Simulation summary

Q: What does DFT (PBEsol) give for In2GaAs3 (space group P3m1, #156) (+1.5% equibiaxial strain in (0001))?
A: The lattice strain Δd/d0 of the (0001) planes is -0.919 %.

Q: What does DFT (PBEsol) give for MgZnGe2O6 (space group R3) (+1.5% biaxial strain in the (0001) plane)?
A: The lattice strain Δd/d0 of the (0001) planes is -0.950 %.

Q: What does DFT (PBEsol) give for CdGeP2 (space group R3m) (+1.5% biaxial strain in the (0001) plane)?
A: The lattice strain Δd/d0 of the (0001) planes is -0.989 %.

Task: estimate the r2SCAN meta-GGA result for SnGe (space group R-3m, #166) (+1% equibiaxial strain in (0001)).
Answer: lattice strain Δd/d0 of the (0001) planes -0.520 %

Q: What does r2SCAN meta-GGA give for TiTaNb2N4 (space group P3m1, #156) (-3% equibiaxial strain in (0001))?
A: The lattice strain Δd/d0 of the (0001) planes is 1.442 %.

Task: estimate the DFT (PBE) result for Ga2PSb (space group P3m1, #156) (+1% equibiaxial strain in (0001)).
Answer: lattice strain Δd/d0 of the (0001) planes -0.342 %

Q: What does PBE+D3(BJ) give for HfSn3S2Se6 (space group P3m1, #156) (+0.8% equibiaxial strain in (0001))?
A: The lattice strain Δd/d0 of the (0001) planes is -0.681 %.

Q: What does DFT (PBE) give for VW4N5 (space group P-6m2, #187) (-1.5% equibiaxial strain in (0001))?
A: The lattice strain Δd/d0 of the (0001) planes is 0.994 %.